Computed values

Formula & Symmetry & System & Method & Remark & Result \\
\hline
monoclinic ScSbS$_{2}$ & C2/c & - & r²SCAN+SOC & - & electronic density of states near the Fermi level (within about 0.2 eV) 0.148 states/eV per atom \\
Hf2NbSe2Te4 & P3m1 & +1.5% biaxial strain in the (0001) plane & MN12-SX & - & electronic density of states near the Fermi level (within about 0.2 eV) 0.261 states/eV per atom \\
hexagonal intermetallic YPt$_{2}$Sn & P6$_{3}$/mmc & +3% strain applied along the [1$\bar{1}$00] axis & MS-PBEl & - & electronic density of states near the Fermi level (within about 0.2 eV) 0.449 states/eV per atom \\
Zr2Si3C2Ge3 & R3m & - & MS2 & - & electronic density of states near the Fermi level (within about 0.2 eV) 0.533 states/eV per atom \\
tetragonal calcium osmium cobalt carbide (CaOsCoC$_{2}$) & I$\bar{4}$m2 & - & DFT (LDA) & - & electronic density of states near the Fermi level (within about 0.2 eV) 0.425 states/eV per atom \\
orthorhombic Si$_{4}$CSn$_{3}$ & Pmm2 & biaxial ε$_{∥}$ = +2%, (001) plane & AM05 & - & electronic density of states near the Fermi level (within about 0.2 eV) 0.163 states/eV per atom \\
monoclinic indium copper tin antimonide (In$_{2}$Cu$_{3}$SnSb$_{3}$) & Cm & +3% strain applied along the [010] axis & vdW-DF-cx & doubtful & electronic density of states near the Fermi level (within about 0.2 eV) 0.449 states/eV per atom \\
monoclinic intermetallic HfZrAg$_{8}$ & C2/m & [100] axis strained by +3.6%, remaining dimensions unchanged & EV93 & - & electronic density of states near the Fermi level (within about 0.2 eV) 0.468 states/eV per atom \\
orthorhombic niobium boride (Nb$_{3}$B$_{4}$) & Immm & - & vdW-DF & - & electronic density of states near the Fermi level (within about 0.2 eV) 0.300 states/eV per atom \\
tetragonal intermetallic NbW$_{7}$ & P4/mmm & - & DFT-PBEsol & - & electronic density of states near the Fermi level (within about 0.2 eV) 0.371 states/eV per atom \\
hexagonal cobalt boride (Co$_{2}$B$_{3}$) & P6$_{3}$/mmc & constrained to the Ru$_{2}$B$_{3}$ lattice & TPSS & - & electronic density of states near the Fermi level (within about 0.2 eV) 0.761 states/eV per atom \\
rhombohedral indium nickel arsenide (In$_{2}$Ni$_{3}$As) & R$\bar{3}$m & - & AM05 & - & electronic density of states near the Fermi level (within about 0.2 eV) 0.501 states/eV per atom \\
famatinite Cu$_{3}$SbS$_{4}$ & I$\bar{4}$2m & +1.6% strain applied along the [110] axis & DFT-r2SCAN & - & electronic density of states near the Fermi level (within about 0.2 eV) 0.152 states/eV per atom; E$_{strained}$ − E$_{unstrained}$ 1.179 meV atom⁻¹; uniaxial stress (tension positive) 1.282 GPa \\
tetragonal intermetallic Sc$_{2}$Pd$_{3}$Ag & P4mm & (001)-plane biaxial strain: +2%, cell clamped out of plane & DFT-r2SCAN & - & electronic density of states near the Fermi level (within about 0.2 eV) 0.562 states/eV per atom; E$_{strained}$ − E$_{unstrained}$ 10.11 meV atom⁻¹; mean biaxial stress (tension positive) 4.637 GPa \\
orthorhombic intermetallic NbAg$_{2}$ & Immm & - & DFT-PBEsol & - & electronic density of states near the Fermi level (within about 0.2 eV) 0.488 states/eV per atom; mean magnitude of the group velocity on the Fermi surface 3.902 10⁵ m/s; G$_{VRH}$ 36.02 GPa; VRH-averaged elastic modulus E 100.4 GPa; ν$_{VRH}$ 0.394; longitudinal wave velocity of the polycrystalline aggregate 4.485 km/s \\
CeAg3Bi2 & P-3m1 & - & rMS-RPBEl & - & electronic density of states near the Fermi level (within about 0.2 eV) 1.206 states/eV per atom; spin polarization around the Fermi energy 94.96 %; max. atomic spin moment m$_{s}$ 0.947 Bohr magnetons \\
hexagonal intermetallic CoAl$_{3}$ & P6$_{3}$/mmc & +1.5% strain applied along the [0001] axis & DFT-PBEsol & - & electronic density of states near the Fermi level (within about 0.2 eV) 0.215 states/eV per atom; E$_{strained}$ − E$_{unstrained}$ 2.695 meV atom⁻¹; uniaxial stress (tension positive) 4.078 GPa \\
Nb$_{2}$S$_{3}$Te & - & two-dimensional crystal & r²SCAN+rVV10 & - & electronic density of states near the Fermi level (within about 0.2 eV) 0.752 states/eV per atom \\
tetragonal iron silver oxide (FeAgO$_{4}$) & I$\bar{4}$ & (100)-plane biaxial strain: +1.6%, cell clamped out of plane & r²SCAN+rVV10 & - & electronic density of states near the Fermi level (within about 0.2 eV) 0.370 states/eV per atom; spin polarization around the Fermi energy 64.82 %; max. atomic spin moment m$_{s}$ 1.099 Bohr magnetons \\
TaAg & P4/nmm & on the lattice of TaPd & HSEsol & - & electronic density of states near the Fermi level (within about 0.2 eV) 0.689 states/eV per atom; mean magnitude of the group velocity on the Fermi surface 4.817 10⁵ m/s \\
trigonal hafnium zirconium tantalum selenide (HfZrTaSe$_{6}$) & P3m1 & biaxial ε$_{∥}$ = -0.5%, (0001) plane & OFR2 & - & electronic density of states near the Fermi level (within about 0.2 eV) 0.315 states/eV per atom \\
tetragonal intermetallic TaW$_{5}$Mo$_{4}$ & P4/mmm & biaxial ε$_{∥}$ = +3%, (001) plane & rSCAN & doubtful & electronic density of states near the Fermi level (within about 0.2 eV) 0.499 states/eV per atom \\
trigonal intermetallic Pt$_{2}$NiAuAl$_{6}$ & P3m1 & - & DFT-HSE06 & - & electronic density of states near the Fermi level (within about 0.2 eV) 0.162 states/eV per atom \\
Ge3S2Te4 & P3m1 & at 1 GPa & vdW-DF3-opt2 & - & electronic density of states near the Fermi level (within about 0.2 eV) 0.673 states/eV per atom \\
cubic hafnium cobalt carbide (Hf$_{2}$Co$_{6}$C) & Fm$\bar{3}$m & - & WC & doubtful: the run may have ended in a false, metastable or unconverged electronic or spin state & electronic density of states near the Fermi level (within about 0.2 eV) 0.964 states/eV per atom; max. atomic spin moment m$_{s}$ 0.000 Bohr magnetons \\
orthorhombic intermetallic ScInSn & Cmcm & - & DFT-PBEsol & - & electronic density of states near the Fermi level (within about 0.2 eV) 0.549 states/eV per atom \\
trigonal Ga$_{4}$N$_{2}$AsSb & P3m1 & - & DFT (LDA) & - & electronic density of states near the Fermi level (within about 0.2 eV) 0.205 states/eV per atom \\
cubic strontium iron chromium selenide (Sr$_{2}$FeCrSe$_{6}$) & Fm$\bar{3}$m & pressure: 8 GPa & DFT-PBEsol & - & electronic density of states near the Fermi level (within about 0.2 eV) 0.864 states/eV per atom; spin polarization around the Fermi energy 11.52 %; max. atomic spin moment m$_{s}$ 2.548 Bohr magnetons \\
orthorhombic intermetallic Co$_{2}$PtIr$_{2}$Al$_{3}$ & Pmm2 & - & MS-PBEl & - & electronic density of states near the Fermi level (within about 0.2 eV) 0.430 states/eV per atom; spin polarization around the Fermi energy -2.62 %; max. atomic spin moment m$_{s}$ 1.375 Bohr magnetons \\
tetragonal nickel lead germanide (Ni$_{5}$PbGe) & P4/mmm & constrained to the Pt$_{5}$PbGe lattice & HSEsol & - & electronic density of states near the Fermi level (within about 0.2 eV) 0.213 states/eV per atom; G$_{VRH}$ 25.79 GPa; VRH-averaged elastic modulus E 60.21 GPa; stiffness matrix element C11 69.79 GPa; stiffness matrix element C12 28.50 GPa; stiffness matrix element C13 7.96 GPa \\
WC-type molybdenum monocarbide & - & - & DFT-HSE06 & - & electronic density of states near the Fermi level (within about 0.2 eV) 0.153 states/eV per atom; mean magnitude of the group velocity on the Fermi surface 6.433 10⁵ m/s; G$_{VRH}$ 276.9 GPa; VRH-averaged elastic modulus E 672.2 GPa; stiffness matrix element C11 694.6 GPa; stiffness matrix element C12 236.6 GPa \\
hexagonal TiPo & P6$_{3}$/mmc & - & r²SCAN+SOC & - & electronic density of states near the Fermi level (within about 0.2 eV) 0.751 states/eV per atom; mean magnitude of the group velocity on the Fermi surface 1.964 10⁵ m/s \\